Simulation summary

DFT-LDA run on tetragonal NbO₆Pb₂Ti (P4mm) (remark: doubtful) finished: volume = 12.4 Å^3/atom
r2SCAN+rVV10 run on orthorhombic BN₂Sc (Amm2) finished: DOS near E_F (about ±0.4 eV) = 0.030 states/eV per atom
PBE+rVV10L run on rhombohedral HgI₄Pb (R3̄m) finished: calculated smallest direct gap = 1.553 eV
MACE-MPA-0 (machine-learned potential) run on orthorhombic Ge₅SiTa₁₀ (Fmm2), +2.4% equibiaxial strain in (001) finished: E_strain = 22.43 meV/atom, average in-plane stress (tensile positive) = 8.666 GPa